Computed values

Compound & Space group & System & Method & Remark & Surface energy [J/m2] \\
\hline
Li$_2$Ca$_2$Cu$_{15}$(10-14) surface & R-3m & - & r²SCAN & - & 1.40 \\
AgBSe2 & Cc & (010) surface & r2SCAN+rVV10 & - & 0.34 \\
Sc$_5$SbTe$_5$(101) surface & C2/m & - & r²SCAN & - & 0.42 \\
ZnAl$_3$(100) surface & Pm-3m & - & r²SCAN & - & 1.01 \\
Lu$_2$CoGa$_8$(113) surface & P4/mmm & ISPIN = 1 & r²SCAN & - & 1.16 \\
MgTe & Fm-3m & (210) surface & r²SCAN & - & 0.39 \\
CsScW2O8 & P-3m1 & (0001) surface & r²SCAN & - & 0.19 \\
La$_2$BiTe$_5$(001) surface & Amm2 & - & r2SCAN+rVV10 & - & 0.18 \\
MgNb$_2$N$_3$(21-30) surface & P6$_3$/mcm & - & r²SCAN & - & 2.51 \\
β-MnB(210) surface & - & - & r²SCAN & - & 2.48 \\
CuCd2InS4 & I-42m & (102) surface & GGA-PBEsol & - & 0.49 \\
Cu$_2$TeSe$_3$(001) surface & Cc & - & r²SCAN & may be polar & 0.15 \\